With PBEsol on r2SCAN geometries, we obtain for vanadium substituting for tungsten in CW2 (P-31m, no. 162) (rich limits set by the pure elements or spontaneous vacancies, ignoring other compounds) (remark: not checked against measurements) a solution energy (W-rich, V from bulk V) of -1.02 eV and a solution energy (C-rich, V from bulk V) of -1.12 eV.
Calculations on zinc at a substitutional site in Ta (Im-3m, no. 229) with RPBE on r2SCAN geometries (remark: not checked against measurements) yield a solution energy (against bulk Zn) of 0.41 eV.